CeCr4S8 [R-3m]
functional: DFT (r2SCAN)
electrons per atom (filled shells, Ce 5d): 2.0
electrons per atom (filled shells, Ce 4f): 1.1
band centre from the valence band top (filled shells, Ce 4f): -1.42 eV
electrons per atom (filled shells, Cr 3d): 4.7
band centre from the valence band top (filled shells, Cr 3d): -2.29 eV
electrons per atom (filled shells, S 3p): 4.6

Ti2MoZn [P4/mmm]
functional: DFT (r2SCAN)
interband ε2 (3 eV): 20
interband ε2 (5 eV): 10

La<sub>4</sub>SbSe<sub>2</sub>Si [P2/m]
functional: r2SCAN+rVV10
electrons per atom (filled shells, Sb 5s): 1.4
band centre from the Fermi level (filled shells, Sb 5s): -9.09 eV
electrons per atom (filled shells, Sb 5p): 3.7
band centre from the Fermi level (filled shells, Sb 5p): -2.22 eV
electrons per atom (filled shells, Se 4p): 4.6
band centre from the Fermi level (filled shells, Se 4p): -3.99 eV

AuSr<sub>2</sub>Zn<sub>2</sub> [C2/m]
functional: DFT (r2SCAN)
reflectance (450 nm): 56 %
reflectance (550 nm): 61 %
reflectance (633 nm): 70 %
reflectance (650 nm): 71 %